Simulation summary

[CCSD(T)//ωB97X-D3(BJ)] the gas-phase dissociative electron attachment e⁻ + CF3CHF → CF3CF⁻ + H, parent molecule: 1,2,2,2-tetrafluoroethyl radical (remark: not checked against measurements): E_th (thermochemical, 0 K) = 2.28 eV
[LC-ωPBE-D3(BJ)/SMD//B3LYP-D4] Si-N bond breaking in silicon nitride (modeled by the cluster Si(NH2)3-NHSiH3) by an aqueous HF/HOAc etchant, with 3 extra water molecules treated explicitly, 1 mol L⁻¹ preassembled etchant, via an associative pathway (remark: this method missed its lab check): Gibbs free energy of the reactant complex relative to the separated reactants at 25 °C = -21.0 kJ mol⁻¹, ΔG‡(TS1) vs. separated reactants (Si–F formation, 25 °C) = -2.9 kJ mol⁻¹, Gibbs free energy of the first intermediate (adduct) relative to the separated reactants at 25 °C = -61.9 kJ mol⁻¹, ΔG‡(TS2, H transfer) measured from the separated reactants at 25 °C = -44.2 kJ mol⁻¹, ΔG of the second intermediate vs. separated reactants (adduct, 25 °C) = -51.7 kJ mol⁻¹, G(TS3, Si-N breaking) − ΣG(isolated reactants) at 25 °C = -26.5 kJ mol⁻¹
[ωB97X-D3(BJ)] gaseous PtF⁺, triplet, cation of: platinum monofluoride (remark: a ground state's spin is unsure): zero-point energy = 0.043 eV, harmonic vibrational wavenumber = 700 1/cm
[B3LYP-D4/C-PCM] intermediate in the aqueous cleavage of the Si-O bond of Si(CH3)3-OSi(OH)3 (a cluster model of a silylated oxide or low-k film) by H2O2 (keeping its O-O bond), 3 further explicit waters, etchant at 1 mol/L, associative path; at this point: adduct: length of the Si–O bond to the leaving group = 1.889 Å
[scalar-relativistic r2SCAN] free pair of neutral boron and copper atoms, most stable electronic state found: energy of the highest occupied orbital at an internuclear distance of 0.8 Å = -4.61 eV, energy of the highest occupied orbital at an internuclear distance of 0.9 Å = -4.60 eV, energy of the highest occupied orbital at an internuclear distance of 1 Å = -4.58 eV, energy of the highest occupied orbital at an internuclear distance of 1.1 Å = -4.53 eV, energy of the highest occupied orbital at an internuclear distance of 1.2 Å = -4.46 eV, energy of the highest occupied orbital at an internuclear distance of 1.3 Å = -4.38 eV
[LDA] tetragonal (P42/nmc) HfO2 with La on 3.12% of the cation sites, Sc on 3.12% of the cation sites and compensating vacancies on 1.56% of the O sites, stress-free, one quasi-random Hf30LaScO63 cell (remark: the same calculation in r2SCAN+rVV10 missed its lab check; the tetragonal cell is distorted, and is tetragonal only on average): tr(ε^S)/3 (static, relative) = 28.5, lowest principal static κ at fixed strain = 23.1, intermediate principal low-frequency dielectric constant at constant strain, ionic plus electronic = 29.4, maximum principal value of the clamped static dielectric tensor (constant strain) = 33.0
[PBE0-D3(BJ)] gas-phase reaction Sb(OtBu)3 → Sb(OH)(OtBu)2 + Me2C=CH2 (remark: not checked against measurements): reaction enthalpy change, ΔH_rxn (298 K) = 63.3 kJ mol⁻¹, entropy of reaction at 298 K and 1 bar = 198 J/(mol K)
[ωB97M-V/SMD//B3LYP-D4] attack of aqueous F⁻, accompanied by NH4⁺, that breaks the Si–Si bond of the Si cluster model Si(SiH3)F2-SiH3, with 3 extra water molecules treated explicitly, 1 mol L⁻¹ preassembled etchant, via an associative pathway (remark: this method missed its lab check): in vacuo electronic energy contribution to the free energy of activation at 25 °C = 160.5 kJ mol⁻¹, continuum solvation term of the activation Gibbs energy ΔG‡ at 25 °C = -95.1 kJ mol⁻¹, ΔZPE term of the free-energy barrier ΔG‡ at 25 °C = -4.2 kJ mol⁻¹, thermal enthalpy part of the Gibbs energy barrier at 25 °C = -0.6 kJ mol⁻¹, entropic contribution (−TΔS‡) to the Gibbs free energy of activation at 25 °C = 0.9 kJ mol⁻¹
[r²SCAN] YRhSn [P-62m]: length of lattice vector a = 7.562 Å, cell parameter along the c axis = 3.807 Å [experiment: a = 7.54, c = 3.77 Å (Fe2P type, X-ray diffraction)]
[RPBE on rescaled rev-vdW-DF2 geometries] Mn in place of one Mo atom 4.0 Å below the stepped Mo(321) surface (remark: the same calculation in rev-vdW-DF2 missed its lab check on pure metals; its moment differs between functionals, so its structure may too): formation energy of substitutional Mn with respect to an isolated Mn atom and elemental solid Mo = -2.79 eV
[HSE06 on r2SCAN+rVV10 geometries] wurtzite Ga0.75Sc0.25N alloyed with Gd at 2.08% of the cation sites, σ = 0, Ga35Sc12GdN48 SQS (one configuration), homogeneous P reversal, wurtzite → h-BN-like → inverted wurtzite (remark: not checked against measurements): polarization reversal barrier = 269.4 meV per formula unit
[PBEsol ΔSCF on r2SCAN+rVV10 geometries] amorphous HfO2 with 6.7 OH per nm², C atom (bonded to 3 H and Al, and to Hf of the surface) of intact adsorbed AlMe3, coverage 0.84 per nm² (remark: its lab check passed, but had no case like this; one small patch, and a learned potential made the glass; a bond of the surface opens): C 1s XPS peak position on a binding-energy scale zeroed at the adsorbate-free surface's vacuum level and calibrated with one measured line = 288.40 eV
[r2SCAN+rVV10] one layer of pseudomorphic Pt on W(110) (remark: the added element's arrangement is assumed): d-band centroid of outermost-layer Pt measured from the Fermi level = -2.97 eV
[transition-state theory on rev-vdW-DF2//r2SCAN+rVV10 (no better than guessing on published processes)] wurtzite CoO(0001) with 5.7 bridging OH per nm² (a model of cobalt's native oxide) versus amorphous SiO2 with 4.1 OH per nm², initial uptake of tricarbonyl(trimethylenemethane)ruthenium after the inhibitor acetylacetone (enol) (100 Pa; a full layer wherever it stays), precursor supplied at 10 Pa (remark: this method missed its lab check on sticking probabilities; first steps on ideal surfaces, not a film's selectivity; one patch of a glass that a learned potential made; the limits are for a further step that takes 1 s or no time; the reference surface relaxed to a lower form; the slab has a lower form; this approach missed its lab check on selectivity; this method nearly closes the oxide's gap; uptake on oxidised Co is rough): lower bound on log₁₀(r_Co,ox/r_SiO2) for oxidized Co at 250 °C = -14.4, upper limit of log10 of the uptake rate on oxidized Co over that on SiO2 at 250 °C = -12.0
[r²SCAN] low-density a-InGaZnO4 (ρ = 4.75 g/cm³), In atom (bonded to 5 O at 2.05 to 2.24 Å) (the higher in coupling of 2 such), no defects, quench #3 (remark: such values missed their lab check, which had only other elements; a learned potential made the glass): ¹¹⁵In NQCC (C_Q) = 143 MHz, quadrupole asymmetry parameter η = 0.69
[RPBE on rescaled r2SCAN geometries] added fluorine atom in amorphous TiSi, average over simulation cells, zero-point energy not included (remark: not checked against measurements; a site's energy may be too low, if the glass itself settled; a most stable site has a host atom moved to another place, and a lower one may have been missed; a learned potential made the glass): energy of solution per solute atom at the most favorable site with respect to gas-phase F2 = -2.62 eV
[r²SCAN] an O vacancy with 2 N in place of 2 O beside it near the interface of amorphous HfO2 on amorphous In2O3, 1.3 Å into the amorphous In2O3 from interface 1 (remark: one site in one model; shallow levels aren't counted; a nearby site is lower; a lower state of another sort isn't counted): thermodynamically stable charge state with E_F at the valence band maximum of amorphous In2O3 = 4 e, equilibrium charge state at E_F = E_C in a-In2O3 = 2 e
[r2SCAN+rVV10] (2×1) Si(100) with one fluorine atom chemisorbed on each atom of the surface dimers, etch step F2(g) → F (on a further Si and a further Si) + F (on a further Si), with the surface's Si-Si parted (the first reaction of F2 near the Sn-Si back bond of (*Si)SnF3; once the site has reacted with 2 F2; Sn in place of the reacting Si atom), in-plane cell area of 1.18 nm² (remark: this method missed its lab check on barriers; another bond may react more easily; no saddle was found): ΔE‡ relative to the initial state of the path = 0.00 eV
[r²SCAN] cubic diamond (carbon), sodium interstitial defect, in the q = +1 charge state: isotropic on-site force constant of Na = 56.3 eV/Å²
[RPBE//rev-vdW-DF2] H2 on Rh(111) with 3.0 preadsorbed CH2CHCH2 per nm², A = 1.01 nm² (remark: the same calculation in rev-vdW-DF2 missed its lab check on clean surfaces; an adsorbed state may be short-lived; it may split as it lands): adsorption energy E_ads (negative = bound) = 0.02 eV, E_ads − E_ads(clean surface), positive if weaker = 0.24 eV
[LC-ωPBE-D3(BJ)/SMD//B3LYP-D4] aqueous cleavage of the Si-N bond of Si(OH)3-NHSiH3 (a cluster model of silicon nitride) by water (helped by NH4⁺), 3 additional explicit water molecules, 1 M etchant, associative mechanism (remark: this method missed its lab check): Gibbs free energy of the reactant complex relative to the separated reactants at 25 °C = 21.8 kJ mol⁻¹, relative Gibbs energy of TS1 (Si-O bond forming and H transfer, 25 °C, separated reactants taken as zero) = 70.0 kJ mol⁻¹, Gibbs free energy of the first intermediate (adduct) relative to the separated reactants at 25 °C = 62.0 kJ mol⁻¹, relative Gibbs energy of TS2 (2 H transfers, 25 °C, separated reactants = 0) = 60.1 kJ mol⁻¹, ΔG of the second intermediate vs. separated reactants (adduct, 25 °C) = 27.2 kJ mol⁻¹, G(TS3, Si-N breaking) − ΣG(isolated reactants) at 25 °C = 37.3 kJ mol⁻¹
[r²SCAN] cubic gallium(III) phosphide, substitutional carbon impurity at the gallium site, charge state -1, C relaxed off-center: d(C–P) for the 3 closest P neighboring C or its starting site = 1.82 Å, C–P stretching force constant for the 3 nearest P atoms among the neighbors of C and of its initial site = 11.0 eV/Å², C–P distance (4th nearest P among the neighbors of C and of its original site) = 3.13 Å, k_stretch(C–P) for the 4th closest P to C among those adjacent to it or to its initial site = 0.9 eV/Å²
[LAK on r2SCAN geometries] amorphous In-Ga-Zn oxide (In:Ga:Zn = 1:1:4), O atom (bonded to 1 In, 1 Ga and 2 Zn; 2.85 Å from the defect) (the lower in coupling of 2 such) at an O vacancy (charge 0; the missing O was bonded to 1 Ga and 2 Zn; nearest metals Ga at 1.5 Å, Zn at 1.7 Å, Zn at 1.7 Å, Zn at 3.4 Å and Zn at 3.4 Å) (remark: such values missed their lab check; a learned potential made the glass): C_Q(¹⁷O) = 1.54 MHz
[GGA-PBEsol] polar orthorhombic (Pca21) Hf0.5Zr0.5O2 with Ti on 6.25% of the cation sites, zero external stress, random alloy modelled by one Hf15Zr15Ti2O64 SQS (remark: not checked against measurements): bulk modulus K (VRH) = 196 GPa, Hill-averaged shear modulus = 104 GPa